DFT results

With optPBE-vdW, we obtain for Ca replacing In in Ti2InN MAX phase (on 1 of 8 sublattice sites) a DOS within ~0.4 eV of EF of 0.607 states/eV per atom. Calculations on the Sc5Ru4In (101) surface (P4/mmm) (6.3 Å slab) with MACE-MPA-0 (machine-learned potential) yield an E_surf of 1.84 J/m^2.